- hexagonal HfZrPd4In2 intermetallic (P-6m2), neutral Pd vacancy (next to 3 Hf, 3 In, 4 Pd and 1 Zr), 32-atom cell, from the pure elements: GGA-PBEsol formation energy 1.22 eV
- tetragonal SrMg2Rh2 intermetallic (P4/mbm), neutral Sr vacancy, 30-atom cell, from the pure elements: HSE (remark: doubtful: it includes the strain energy of another functional's geometry) formation energy 1.02 eV
- monoclinic bismuth manganese nickel oxide (Bi2MnNiO6) (P21/c), neutral Mn antisite on the Ni site, 40-atom cell, from the pure elements: GGA-PBEsol formation energy -1.67 eV
- trigonal zirconium titanium tin sulfide (ZrTiSnS6) (P3m1), neutral Sn self-interstitial, 36-atom cell, from the pure elements: PET-OMat-S (machine-learned potential) (remark: doubtful: it includes the strain energy of another functional's geometry) formation energy 0.84 eV
- trigonal SeTe3W2 (P-3m1), neutral interstitial H, 48-atom cell, from the pure elements: rVV10 (remark: doubtful) formation energy 0.65 eV
- monoclinic Ge5SnTe6 (Pm), neutral Te vacancy (site 3 of 4), 24-atom cell, from the pure elements: SevenNet-l3i5 (machine-learned potential) formation energy 1.34 eV
- tetragonal HfPt9Zn2 intermetallic (P4/mmm), neutral interstitial B, 24-atom cell, from the pure elements: r²SCAN formation energy -0.16 eV
- ZnNbF6 (R-3), neutral Nb vacancy, 32-atom cell, from the pure elements: vdW-DF-C09 (remark: doubtful: it includes the strain energy of another functional's geometry) formation energy 7.97 eV
- hexagonal Zr6CoSn2 intermetallic (P-62m), neutral Co antisite on the Zr site (14-fold site), 27-atom cell, from the pure elements: HSE (remark: doubtful: it includes the strain energy of another functional's geometry) formation energy -0.04 eV
- IrRh4Al5 (P4/mmm), neutral Al vacancy (site 2 of 3), 40-atom cell, from the pure elements: SevenNet-0 (machine-learned potential) formation energy 2.79 eV
- CuSbSe (Pnma), neutral Cu vacancy, 24-atom cell, from the pure elements: HSE (remark: doubtful: it includes the strain energy of another functional's geometry) formation energy 0.70 eV
- Mo2Se3Te3W, neutral Te antisite on the Se site (next to 3 Mo) in a sheet, 27-atom cell, from the pure elements: HSE formation energy 0.62 eV
- monoclinic hafnium chromium nitride (Hf5CrN6) (P2/m), neutral Hf vacancy (site 1 of 3), 24-atom cell, from the pure elements: PET-OMat-S (machine-learned potential) formation energy 2.21 eV
- triclinic AgGa4Al3 intermetallic (P-1), neutral Al vacancy (10-fold site), 32-atom cell, from the pure elements: HSE (remark: doubtful: it includes the strain energy of another functional's geometry) formation energy -0.03 eV
- tetragonal GeIr4Sb3Sr2 (P-4m2), neutral Sb vacancy (4-fold site), 30-atom cell, from the pure elements: GGA-PBEsol formation energy 1.61 eV
- orthorhombic yttrium scandium indium nitride (Y2ScInN4) (Pmm2), neutral Y vacancy (site 2 of 2), 32-atom cell, from the pure elements: r2SCAN+D3(BJ)-ATM formation energy 9.38 eV
- monoclinic cadmium tin zinc oxide (CdSnZn2O4) (Pm), neutral Zn vacancy (site 1 of 2), 32-atom cell, from the pure elements: r2SCAN+D3(BJ)-ATM (remark: doubtful: a label or description may not fit the structure that was computed) formation energy 3.89 eV
- cubic uranous oxide (UO2) (Fm-3m), neutral O vacancy, 24-atom cell, O-rich: SevenNet-0 (machine-learned potential) formation energy 5.65 eV
- InAlSb2 (P-4m2), neutral Sb-on-Al antisite, 32-atom cell, from the pure elements: MACE-MPA-0 (machine-learned potential) formation energy 1.09 eV
- rhombohedral SmC3O6H3 (R3m), neutral O self-interstitial, 26-atom cell, from the pure elements: HSE (remark: doubtful: it includes the strain energy of another functional's geometry) formation energy -4.69 eV
- tetragonal AsIn7Sb6 (I-4m2), neutral As antisite on the In site (site 2 of 4), 28-atom cell, from the pure elements: HSE (remark: doubtful: it includes the strain energy of another functional's geometry) formation energy 1.71 eV
- orthorhombic barium copper sulfide (BaCu2S2) (Pnma), neutral S vacancy (site 2 of 2), 40-atom cell, from the pure elements: r²SCAN formation energy 3.42 eV
- tetragonal CdSTe2Zn2 (I-4m2), neutral Zn self-interstitial, 30-atom cell, from the pure elements: MACE-MPA-0 (machine-learned potential) formation energy 1.36 eV
- trigonal Mo3Se3Te5V (P3m1), neutral vanadium antisite on the Se site (site 1 of 3), 36-atom cell, from the pure elements: r2SCAN+rVV10 (remark: doubtful: it includes the strain energy of another functional's geometry) formation energy 3.11 eV
- tetragonal Zr4GaAl intermetallic (P4/mcc), neutral Ga vacancy, 24-atom cell, from the pure elements: r²SCAN formation energy 2.71 eV
- CdRhF6 (R-3), neutral F vacancy, 32-atom cell, from the pure elements: GGA-PBEsol formation energy 3.10 eV
- SnZnSe2 (P63mc), neutral Sn vacancy, 32-atom cell, from the pure elements: r2SCAN+D3(BJ)+SOC (remark: doubtful: it includes the strain energy of another functional's geometry) formation energy 1.91 eV
- orthorhombic palladium gallium germanide (Pd8Ga2Ge) (Immm), neutral interstitial O, 33-atom cell, from the pure elements: SevenNet-l3i5 (machine-learned potential) formation energy -0.38 eV
- tetragonal Zr2TiNi9 intermetallic (P4/mmm), neutral Zr antisite on the Ni site (site 3 of 4), 48-atom cell, from the pure elements: r2SCAN+rVV10 formation energy 2.34 eV
- Pb6SSe2Te3 (P3m1), neutral Pb vacancy (site 4 of 6), 36-atom cell, from the pure elements: optB86b-vdW (remark: doubtful: it includes the strain energy of another functional's geometry) formation energy 2.20 eV
- tetragonal Cu2MnSe4Si (I-42m), neutral Cu vacancy, 32-atom cell, from the pure elements: vdW-DF2 (remark: doubtful: it includes the strain energy of another functional's geometry) formation energy -0.33 eV
- cubic Mn2IrAl intermetallic (F-43m), neutral Mn antisite on the Ir site, 32-atom cell, from the pure elements: r²SCAN formation energy 2.36 eV